DFT results

compound	space group	method	result
SrYAgTe3	Cmcm	r²SCAN+rVV10	average atomic basin volume of silver from Bader analysis 22.1 Å³; average atomic basin volume of strontium from Bader analysis 20.7 Å³; average atomic basin volume of yttrium from Bader analysis 16.4 Å³; average atomic basin volume of tellurium from Bader analysis 41.4 Å³
NASICON-type Na3Sc2(PO4)3	Cc	r²SCAN	average atomic basin volume of sodium from Bader analysis 8.9 Å³; average atomic basin volume of scandium from Bader analysis 8.3 Å³; average atomic basin volume of phosphorus from Bader analysis 2.8 Å³; average atomic basin volume of oxygen from Bader analysis 16.7 Å³
ZnPdPt2O6	Cmmm	r²SCAN	average atomic basin volume of zinc from Bader analysis 9.6 Å³; average atomic basin volume of palladium from Bader analysis 15.3 Å³; average atomic basin volume of platinum from Bader analysis 13.0 Å³; average atomic basin volume of oxygen from Bader analysis 10.1 Å³
Y2NiAg	Amm2	r²SCAN	average atomic basin volume of yttrium from Bader analysis 17.4 Å³; average atomic basin volume of nickel from Bader analysis 26.1 Å³; average atomic basin volume of silver from Bader analysis 28.6 Å³
Al4SnO7	Pmn21	r²SCAN	average atomic basin volume of aluminum from Bader analysis 3.6 Å³; average atomic basin volume of tin from Bader analysis 26.0 Å³; average atomic basin volume of oxygen from Bader analysis 17.5 Å³
Ba4Nd4Zn3PtO15	P63mc	r²SCAN	average atomic basin volume of barium from Bader analysis 23.0 Å³; average atomic basin volume of neodymium from Bader analysis 16.0 Å³; average atomic basin volume of zinc from Bader analysis 10.7 Å³; average atomic basin volume of platinum from Bader analysis 11.7 Å³; average atomic basin volume of oxygen from Bader analysis 13.8 Å³
Zr9In2Sn	P4/mmm	r²SCAN	average atomic basin volume of zirconium from Bader analysis 19.9 Å³; average atomic basin volume of indium from Bader analysis 28.6 Å³; average atomic basin volume of tin from Bader analysis 30.1 Å³
BaZr3Se6	P21/m	r²SCAN+rVV10	average atomic basin volume of barium from Bader analysis 25.8 Å³; average atomic basin volume of zirconium from Bader analysis 14.2 Å³; average atomic basin volume of selenium from Bader analysis 31.2 Å³
YCrSnO6	Cc	r²SCAN+U	average atomic basin volume of yttrium from Bader analysis 12.9 Å³; average atomic basin volume of chromium from Bader analysis 6.3 Å³; average atomic basin volume of tin from Bader analysis 9.9 Å³; average atomic basin volume of oxygen from Bader analysis 13.6 Å³
Ca2LaCu2Ge2	R-3m	r²SCAN+rVV10	average atomic basin volume of calcium from Bader analysis 27.0 Å³; average atomic basin volume of lanthanum from Bader analysis 22.4 Å³; average atomic basin volume of copper from Bader analysis 20.3 Å³; average atomic basin volume of germanium from Bader analysis 29.9 Å³
TiTa	P4/mmm	r²SCAN	average atomic basin volume of titanium from Bader analysis 13.5 Å³; average atomic basin volume of tantalum from Bader analysis 21.9 Å³
LaPd4Si2	P42/mnm	r²SCAN	average atomic basin volume of lanthanum from Bader analysis 20.1 Å³; average atomic basin volume of palladium from Bader analysis 17.8 Å³; average atomic basin volume of silicon from Bader analysis 14.0 Å³
Mn5Rh6Sn	Immm	r²SCAN	average atomic basin volume of manganese from Bader analysis 10.6 Å³; average atomic basin volume of rhodium from Bader analysis 17.6 Å³; average atomic basin volume of tin from Bader analysis 14.8 Å³
DyPtGe2	Immm	r²SCAN	average atomic basin volume of dysprosium from Bader analysis 16.7 Å³; average atomic basin volume of platinum from Bader analysis 22.9 Å³; average atomic basin volume of germanium from Bader analysis 18.6 Å³
ordered BaAg2In0.5Ga1.5	P-4m2	r²SCAN	average atomic basin volume of barium from Bader analysis 27.1 Å³; average atomic basin volume of silver from Bader analysis 24.8 Å³; average atomic basin volume of indium from Bader analysis 25.1 Å³; average atomic basin volume of gallium from Bader analysis 21.5 Å³
MoFeGe	F-43m	r²SCAN	average atomic basin volume of molybdenum from Bader analysis 15.0 Å³; average atomic basin volume of iron from Bader analysis 12.3 Å³; average atomic basin volume of germanium from Bader analysis 16.2 Å³
Sr2AcBiO6	P21/c	r²SCAN	average atomic basin volume of strontium from Bader analysis 17.4 Å³; average atomic basin volume of bismuth from Bader analysis 12.7 Å³; average atomic basin volume of actinium from Bader analysis 21.5 Å³; average atomic basin volume of oxygen from Bader analysis 15.9 Å³
Cs3Ag3As2	R-3m	r²SCAN+rVV10	average atomic basin volume of cesium from Bader analysis 36.8 Å³; average atomic basin volume of silver from Bader analysis 26.1 Å³; average atomic basin volume of arsenic from Bader analysis 34.2 Å³
RbSrVSe4	P21/m	r²SCAN+rVV10	average atomic basin volume of rubidium from Bader analysis 28.5 Å³; average atomic basin volume of strontium from Bader analysis 19.6 Å³; average atomic basin volume of vanadium from Bader analysis 10.6 Å³; average atomic basin volume of selenium from Bader analysis 38.2 Å³
Bi(IO3)3	P21/c	r²SCAN	average atomic basin volume of bismuth from Bader analysis 16.7 Å³; average atomic basin volume of iodine from Bader analysis 16.6 Å³; average atomic basin volume of oxygen from Bader analysis 15.2 Å³
Ca2Ga2Sn	Cmmm	r²SCAN	average atomic basin volume of calcium from Bader analysis 14.5 Å³; average atomic basin volume of gallium from Bader analysis 26.0 Å³; average atomic basin volume of tin from Bader analysis 38.1 Å³
δ-Pu	Fm-3m	r²SCAN	average atomic basin volume of plutonium from Bader analysis 23.8 Å³
NaNb3O8	Pmmn	r²SCAN	average atomic basin volume of sodium from Bader analysis 9.6 Å³; average atomic basin volume of niobium from Bader analysis 9.7 Å³; average atomic basin volume of oxygen from Bader analysis 16.3 Å³
La2IrGe3	P6/mmm	r²SCAN	average atomic basin volume of lanthanum from Bader analysis 22.2 Å³; average atomic basin volume of iridium from Bader analysis 26.6 Å³; average atomic basin volume of germanium from Bader analysis 22.2 Å³